DFT results

Compound, Theory, Remark, Refractive index at 633 nm
amorphous Si58C42 at 2.506 g/cm³, r²SCAN with HSE06's shift, a learned potential made the glass; this method failed a lab check: refractive index, 3.237